Simulation summary

Crystal, Symmetry, Case, Theory, Result
SnNbB, "Cmcm, orthorhombic", -, r2SCAN+rVV10, crystal density 7.72 g/cc; energy relative to the most stable decomposition products 207 meV/atom; cohesive energy of the solid 5.88 eV per atom; density of states at the Fermi energy 0.45 per eV per atom
Zn7CdCu16Si7PoTe32, "P-42m, tetragonal", -, HSEsol, E_f -0.3 eV per atom
AuInO2, P63/mmc, -, r²SCAN, magnetic moment 0.0 μB per atom
Pd13Fe3, "Amm2, orthorhombic", -, r²SCAN, magnetic moment 0.9 μB per atom
Sc2YLuO6, "R-3, rhombohedral", -, r²SCAN, volume 13 Å³/atom
Bi2NiAc, "P4/nmm, tetragonal", -, GGA-PBEsol, magnetic moment 0.0 μB per atom
Nb2Ba4O9, "P6_3/m, hexagonal", -, G0W0 from r2SCAN, calculated fundamental band gap from G₀W₀ 5.66 eV
B2 RuAl, Pm-3m, -, "a learned potential, on slabs that it relaxed and DFT didn't", "average surface energy of the equilibrium crystal shape from slabs relaxed with a machine-learned potential rather than DFT 2.83 J m⁻²; area fraction of the dominant facet family in the Wulff shape (MLIP-relaxed slabs, no DFT relaxation) 63 %; flatness of the Wulff construction from slabs optimized with a machine-learned interatomic potential and not with DFT 1; elongation of the equilibrium crystal shape from slabs relaxed with a machine-learned potential rather than DFT 1; ECS sphericity from MLFF-relaxed slabs without DFT relaxation 0.96"
Hf2MgCaN4, "P2/c, monoclinic", -, r²SCAN, magnetic moment 0.0 μB per atom
Cu16B16PoSe16S15, "P1, triclinic", -, r2SCANh, magnetic moment 0.0 μB per atom
InZn4Na3F12, "R3, rhombohedral", -, r2SCAN+rVV10, energy relative to the most stable decomposition products 28 meV/atom
MnBiSbS4, "Cmc2_1, orthorhombic", (131)-oriented surface, r2SCAN+rVV10, E_surf 0.5 J m⁻²
LiSi2P3, Cmc21, (110) surface, r²SCAN, VBM depth below vacuum 5.3 eV
NiLuAs, "F-43m, cubic", -, r²SCAN, volume 18 Å³/atom
Sc23AgTe12S24, "Pmm2, orthorhombic", -, HSEsol, crystal density 3.91 g/cc; energy relative to the most stable decomposition products 79 meV/atom
Hf20KHTe8, "P1, triclinic", -, r2SCAN+rVV10, modulus of rigidity (G) 34 GPa; Young's modulus E 85 GPa